First-principles data

Q: What does r2SCAN+rVV10 give for a rearranged configuration of a-Al2O3 with surface OH after HF adsorption at 3.6 molecules/nm² (1.11 nm² supercell) (remark: a rebuilt layer, which a real surface needn't reach; one patch of a glass that a learned potential made)?
A: The Q_Bader (mean, before modification) of surface Al that ends up bonded to 1 added F is 2.59 e, the mean net atomic charge (Bader) after modification, surface Al with 1 added F neighbours is 2.60 e, the dbb(Al–O), mean over intact back bonds, before modification, surface Al bonded to 1 added F is 1.875 Å and the mean d(Al–O) of intact back bonds, post-modification, surface Al with 1 added F is 1.882 Å.

Q: What does GGA-PBEsol give for a rutile cell of 16 TiO2 formula units in which 1 Al and 1 V occupy Ti sites (energetically most favorable arrangement found, stress-free monoclinic cell (Cm)) (remark: not checked against measurements)?
A: The calculated VBM–CBM gap is 1.66 eV.